Calculated properties

Compound  Space group  Functional  Result
Ti6C3O2  C2/m  r2SCAN  ħω_p 2.91 eV; RMS Fermi velocity 3.38 ×10⁵ m/s; ρ_0λ product 21.4 ×10⁻¹⁶ Ω m²; ħω_p,min 2.61 eV; largest principal value of ω_p 3.14 eV; ρλ product along the best axis 18.9 ×10⁻¹⁶ Ω m²
ThPtH  P21/m  r2SCAN  ħω_p 4.56 eV; RMS Fermi velocity 5.86 ×10⁵ m/s; ρ_0λ product 14.7 ×10⁻¹⁶ Ω m²; ħω_p,min 3.73 eV; largest principal value of ω_p 5.24 eV; ρλ product along the best axis 11.2 ×10⁻¹⁶ Ω m²
ScTe  P63/mmc  r2SCAN  ħω_p 2.26 eV; RMS Fermi velocity 2.82 ×10⁵ m/s; ρ_0λ product 31.0 ×10⁻¹⁶ Ω m²; ħω_p,min 1.73 eV; largest principal value of ω_p 2.49 eV; ρλ product along the best axis 27.3 ×10⁻¹⁶ Ω m²
Zr6RhPt  R-3  r2SCAN  ħω_p 3.55 eV; RMS Fermi velocity 2.92 ×10⁵ m/s; ρ_0λ product 12.2 ×10⁻¹⁶ Ω m²; ħω_p,min 3.34 eV; largest principal value of ω_p 3.64 eV; ρλ product along the best axis 11.8 ×10⁻¹⁶ Ω m²
monoclinic Ba₆Pt₂AsI₃  No. 12  r2SCAN+rVV10  ħω_p 1.21 eV; RMS Fermi velocity 1.84 ×10⁵ m/s; ρ_0λ product 65.1 ×10⁻¹⁶ Ω m²; ħω_p,min 1.05 eV; largest principal value of ω_p 1.41 eV; ρλ product along the best axis 48.5 ×10⁻¹⁶ Ω m²
orthorhombic MnFeCo₂P₂  No. 26  r2SCAN  ħω_p 1.47 eV; RMS Fermi velocity 2.23 ×10⁵ m/s; ρ_0λ product 57.8 ×10⁻¹⁶ Ω m²; ħω_p,min 1.37 eV; largest principal value of ω_p 1.60 eV; ρλ product along the best axis 54.4 ×10⁻¹⁶ Ω m²
rhombohedral Ca₂CuZn  No. 160  r2SCAN+rVV10  ħω_p 4.96 eV; RMS Fermi velocity 6.66 ×10⁵ m/s; ρ_0λ product 14.3 ×10⁻¹⁶ Ω m²; ħω_p,min 4.69 eV; largest principal value of ω_p 5.09 eV; ρλ product along the best axis 13.7 ×10⁻¹⁶ Ω m²
Y4GeAs2S  P2/m  r2SCAN  ħω_p 2.01 eV; RMS Fermi velocity 5.71 ×10⁵ m/s; ρ_0λ product 73.3 ×10⁻¹⁶ Ω m²; ħω_p,min 1.79 eV; largest principal value of ω_p 2.14 eV; ρλ product along the best axis 63.9 ×10⁻¹⁶ Ω m²
monoclinic Sc₆SbSe₅  No. 12  r2SCAN  ħω_p 4.01 eV; RMS Fermi velocity 4.87 ×10⁵ m/s; ρ_0λ product 15.7 ×10⁻¹⁶ Ω m²; ħω_p,min 3.57 eV; largest principal value of ω_p 4.21 eV; ρλ product along the best axis 14.6 ×10⁻¹⁶ Ω m²
BaZn3Ga2  C2/m  r2SCAN  ħω_p 4.07 eV; RMS Fermi velocity 7.03 ×10⁵ m/s; ρ_0λ product 21.9 ×10⁻¹⁶ Ω m²; ħω_p,min 3.24 eV; largest principal value of ω_p 4.99 eV; ρλ product along the best axis 15.2 ×10⁻¹⁶ Ω m²
orthorhombic Ir₂PdAl₈  No. 71  r2SCAN  ħω_p 4.05 eV; RMS Fermi velocity 6.39 ×10⁵ m/s; ρ_0λ product 21.4 ×10⁻¹⁶ Ω m²; ħω_p,min 3.48 eV; largest principal value of ω_p 4.75 eV; ρλ product along the best axis 16.7 ×10⁻¹⁶ Ω m²
cubic BaSrIn₂  No. 225  r2SCAN  ħω_p 4.01 eV; RMS Fermi velocity 6.08 ×10⁵ m/s; ρ_0λ product 20.4 ×10⁻¹⁶ Ω m²